Calculated properties

1. Ga$_{3}$O$_{3}$(PO$_{4}$) [R3m], vacant O site, 9b site (0.23, 0.77, 0.2), under growth conditions most favorable to the defect: r2SCAN with HSE06 band edges (remark: further charges may be stable) energy of formation for net charge +2 with the electron chemical potential at the VBM -5.13 eV, energy of formation for net charge 0 with the electron chemical potential at the VBM 1.11 eV
2. Bi$_{2}$Te$_{3}$ [C2/m]: r2SCAN+rVV10 exfoliation energy (E$_{exf}$) 24.2 meV/Å², E$_{exf}$ 112 meV per atom, single-layer ionisation potential 5.44 eV
3. GdTe$_{2}$ [P4/nmm], (111) surface, Gd termination above Te: r2SCAN+rVV10 m$_{loc}$ of the uppermost Gd sites 7.03 μB
4. MgGeN$_{2}$ [I$\bar{4}$2d], antisite N on the Ge sublattice: r2SCAN with HSE06 band edges PL FWHM (300 K, hole capture, initial charge 0) 0.52 eV
5. B2 MnRh, (111) surface, half a plane of Rh termination above Mn: r²SCAN Rh surface-atom displacement along the outward normal, referenced to the slab center -0.32 Å
6. HfZrO4 [Pc], La on Hf's site next to Y on Zr's site, an ordered alloy: HSE06 (remark: shallow levels aren't counted) lowest stable charge state -2 e
7. YCoSn [Pnma], (101) surface, ending in YSn over Y, Co and Sn: r²SCAN Sn surface-atom displacement along the outward normal, referenced to the slab center 0.02 Å, Y surface-atom displacement along the outward normal, referenced to the slab center -0.12 Å
8. BaCaFeF$_{7}$ [P2/c], (111) surface, F termination above 3 F, from the bulk band edges: HSE06 ionization potential 9.27 eV